DFT results

* Al1 Te6 Y3 (space group R-3, no. 148): HSE computed bandgap energy 1.0 eV
* Ca3 Ni2 O5 (space group Cmmm, no. 65): BEEF-vdW (remark: doubtful: it includes the strain energy of another functional's geometry) E_f -2.1 eV per atom
* Hg1 Mg1 S2 (space group P3m1, no. 156): HSE me* 0.16 m₀
* Ca2 In1 La1 Si1 (space group I4mm, no. 107), -1% biaxial strain in the (001) plane: GGA-PBEsol volume per atom 28 Å3/atom